Calculated properties

1. the gas-phase dissociative ionization e⁻ + Mo(EtCp)H2 → MoH2 + EtCp⁺ + 2 e⁻: CCSD(T)//ωB97X-D3(BJ) (remark: not checked against measurements; a ground state's spin is unsure) thermochemical threshold energy at 0 K 11.63 eV
2. β-Si3N4(10-10) with 4.5 NH2 and 4.5 NH per nm², after adsorbing 4.5 HCl per nm², 1.32 nm^2 surface supercell: r²SCAN+rVV10 number of broken back bonds in the cell 0
3. reaction Ru(dmpd)2* + H* → Ru(dmpd)* + Hdmpd* on Ru(0001) precovered with 5.0 H per nm², 1.59 nm² cell, Hdmpd: 2,4-dimethyl-1,3-pentadiene, dmpd: 2,4-dimethylpentadienyl: RPBE//rev-vdW-DF2 (remark: the search may have missed a lower arrangement of the layer; the clean surface's value is doubtful; the clean surface was searched harder than the layer; only an estimate, as no saddle converged; the clean surface's cell may differ in width) energy of the transition state less that on the clean surface, both relative to the gas 0.38 eV
4. amorphous In-Ga mixed oxide with a molar In-to-Ga ratio of 1:2, O atom (of a hydroxyl; neighbours Ga at 1.97 Å (which has 5 O), Ga at 1.99 Å (6 O); H at 0.970 Å; 0.97 Å from the defect) at interstitial H (charge +1; as a hydroxyl; nearest metals Ga at 2.5 Å, Ga at 2.5 Å, Ga at 2.7 Å, Ga at 3.3 Å and Ga at 3.5 Å): r²SCAN with half a core hole (remark: such values missed their lab check; a learned potential made the glass) shift of the onset of the O K-edge absorption (relative to the same atom without the defect) 1.79 eV, shift of the centroid of the O K-edge absorption (relative to the same atom without the defect) 1.07 eV
5. wurtzite Zn0.67Mg0.33O(0001) sandwiched between short-circuited Ti(0001) electrodes, 8-cation-layer film, minority cations ordered in zigzag chains, hcp-Ti electrodes strained to the film lattice, monodomain: r²SCAN+rVV10 (remark: not checked against measurements) lower principal strain of the electrode to fit the film (positive if tensile) -4.2 %, higher principal strain of the electrode to fit the film (positive if tensile) -4.2 %
6. chlorinated monoclinic HfO2(-111), with 2.3 terminal Cl and 6.9 bridging Cl per nm², one impact of a neutral 15 eV Ar atom, incident along the normal, aimed at a point 0.1 Å from the highest atom, which is Cl, on a line that passes 0.07 Å from Cl 2.1 Å above the top and 0.70 Å from Hf 0.2 Å below the top, slab at 0 K, depths below the host's highest atom, negative above it: r²SCAN molecular dynamics (remark: one trajectory, not a mean) depth of the projectile (at 1.3 fs) -5.84 Å, depth of the projectile (at 8.9 fs) -5.19 Å, depth of the projectile (at 16.6 fs) -4.55 Å, depth of the projectile (at 26.1 fs) -3.86 Å, depth of the projectile (at 29.8 fs) -3.68 Å, depth of the projectile (at 64.9 fs) -3.71 Å
7. In on Si's site near the interface of amorphous SiO2 on amorphous InGaZnO4, 2.1 Å into the amorphous SiO2 from interface 1, at a site bonded to 4 O, Fermi level at the VBM of amorphous InGaZnO4, against tetragonal In and Si: HISS (remark: one site in one model; includes a wider rearrangement of the stack; a hybrid's energy for a metal is a doubtful reference; not checked against measurements) formation energy (charge -1) 9.45 eV
8. nickel impurity at a Σ13 (431)/[-111] symmetric tilt grain boundary in face-centered cubic copper, with 1.02 solute atoms per square nanometre: RPBE (remark: the same calculation in r2SCAN missed its lab check; the solute's site lies off the boundary plane) segregation energy from its most stable site in bulk Cu (negative if bound) (most stable site) 0.02 eV
9. the reaction Mo((CH3)3CN)2(N(CH3)2)2* → Mo((CH3)3CN)2(CH3NCH2)(N(CH3)2)* + H* on Mo(321) precovered with 16.2 B per nm², 1.67 nm² cell: harmonic transition-state theory on RPBE//rev-vdW-DF2 (remark: an adsorbed state may be short-lived; the barrier may be far too high, as the path may not begin at the reactant's lowest pose; only an estimate, as no saddle converged; may be too fast, as any rise to the separated fragments isn't counted) log10 of the forward rate constant in s⁻¹ (200 °C) -1.3, log10 of the forward rate constant in s⁻¹ (300 °C) 1.3, log10 of the forward rate constant in s⁻¹ (400 °C) 3.1
10. Mo_Al near the interface of monolayer MoS2 capped with amorphous Al2O3, 2.9 Å into the amorphous Al2O3 from interface 1, at a site bonded to 4 O, Fermi level at the VBM of monolayer MoS2, against bcc Mo and fcc Al: HISS (remark: one site in one model; not converged with the cell's size; a hybrid's energy for a metal is a doubtful reference; not checked against measurements) formation energy (charge +1) 2.07 eV
11. gaseous InMe2(NEt2), name: (diethylamido)dimethylindium: G0W0@ωB97X-D3(BJ)//ωB97X-D3(BJ) (remark: not checked against measurements) binding energy of occupied level 2 (counted from the highest, with levels of like energy grouped) 9.5 eV, binding energy of occupied level 3 (counted from the highest, with levels of like energy grouped) 9.8 eV, binding energy of occupied level 4 (counted from the highest, with levels of like energy grouped) 12.0 eV, binding energy of occupied level 5 (counted from the highest, with levels of like energy grouped) 12.7 eV, binding energy of occupied level 6 (counted from the highest, with levels of like energy grouped) 13.2 eV, binding energy of occupied level 7 (counted from the highest, with levels of like energy grouped) 13.7 eV
12. rock salt Al0.75Sc0.25N with As on 4.17% of the anion sites, fully relaxed, single Al36Sc12N46As2 SQS: HSE06 on r²SCAN+rVV10 geometries (remark: not checked against measurements) highest filled level relative to the wurtzite phase's (aligned at the anions) 1.58 eV, lowest empty level relative to the wurtzite phase's (aligned at the anions) -0.26 eV
13. near-interfacial nitrogen vacancy in the Si3N4/GaN(1-100) system, 0.5 Å into the GaN from interface 2, at a site bonded to 3 Ga + 1 Si, Fermi level at the VBM of GaN, against N2 molecules: r²SCAN (remark: one site in one model; not checked against measurements) formation energy (charge +1) 2.59 eV, formation energy (charge 0) 4.36 eV, formation energy (charge -1) 6.27 eV, formation energy (charge -2) 9.78 eV, formation energy (charge -3) 13.24 eV
14. Ti interstitial in a-Si4O5N2, q = 0, ensemble mean over amorphous models, lowest-energy site in each: PBEsol on r²SCAN geometries (remark: not checked against measurements; a learned potential made the glass) solution energy (against bulk Ti) 0.69 eV, solution energy (against a free Ti atom) -5.13 eV
15. the reaction CH3CH(CH3)NCHCNC(CH3)CH3* → CH3CH(CH2)NCHCNC(CH3)CH3* + H* on Co/Si-terminated CoSi2(110): rev-vdW-DF2 (remark: not checked against measurements) reaction energy (each species adsorbed separately) 0.20 eV
16. aluminum nitride, vacancy–Sc complex (VN–ScAl), charge -2, spin 1/2, about C1 symmetry, nucleus: Al with 3 N at 1.95 to 1.97 Å, 2.81 Å from the atom with the most spin: r²SCAN on HSE06 geometries quadrupole coupling eQVzz/h of ²⁷Al -8.02 MHz, net spin on the atom (in its Voronoi cell) 0.129 electrons